{"compound": "SrPbCr2O8", "space_group": "I-4m2, tetragonal", "method": "HSE06", "heat of formation [eV atom⁻¹]": -1.8}
{"compound": "NiAs-type BeSe", "system": "under 8 GPa", "method": "PBEsol", "mean atomic volume [Å³ per atom]": 13}
{"compound": "Mn3Pd4", "space_group": "C2/m, monoclinic", "method": "HSE06", "remark": "not the ground state", "mean atomic volume [Å³ per atom]": 16}
{"compound": "CaMnWO6", "space_group": "P312", "method": "vdW-DF-C09", "hole effective mass (harmonic mean over directions) [mₑ]": 1.883, "largest atomic spin magnetic moment [μ_B]": 2.676}
{"compound": "Hf5Se4", "space_group": "I4/m", "system": "on the lattice of Hf5Te4", "method": "PBEsol+SOC", "theoretical Eg [eV]": 0.0}
{"compound": "YAg4In", "space_group": "Cmmm, orthorhombic", "method": "PBEsol", "heat of formation [eV atom⁻¹]": -0.2}
{"compound": "Ta6InBi", "space_group": "Pm-3, cubic", "method": "HSE06", "remark": "doubtful: it includes the strain energy of another functional's geometry", "heat of formation [eV atom⁻¹]": 0.1}
{"compound": "In4Bi3PS4", "space_group": "Cm, monoclinic", "method": "PET-OMAD-S (machine-learned potential)", "arithmetic mean of the Voigt and Reuss shear moduli [GPa]": 14.62, "Young's modulus E in the Hill approximation [GPa]": 37.28, "Poisson's ratio (Voigt–Reuss–Hill average)": 0.275, "longitudinal sound velocity vl (polycrystalline) [km/s]": 2.711, "polycrystalline transverse sound velocity [km/s]": 1.510, "elastic Debye temperature θD [K]": 167.1}
{"compound": "Zr2IrRu3", "space_group": "R-3m, rhombohedral", "system": "+1.5% (0001) biaxial strain, out-of-plane dimension fixed", "method": "HSE06", "theoretical Eg [eV]": 0.0}
{"compound": "CuSn3O4", "space_group": "I4mm, tetragonal", "method": "r2SCAN", "remark": "not the ground state", "DOS within ~0.2 eV of EF [states/eV per atom]": 0.198, "DOS spin polarization near EF [%]": -35.79, "largest atomic spin magnetic moment [μ_B]": 0.630}
{"compound": "Ta5C3As2", "space_group": "R-3m, rhombohedral", "system": "lattice fixed to that of Ta5C3P2", "method": "HSE12s", "DOS within ~0.2 eV of EF [states/eV per atom]": 0.273}
{"compound": "Nb4Ga2GeC", "space_group": "P-3m1, trigonal", "method": "rMS-RPBEl", "DOS within ~0.2 eV of EF [states/eV per atom]": 0.535}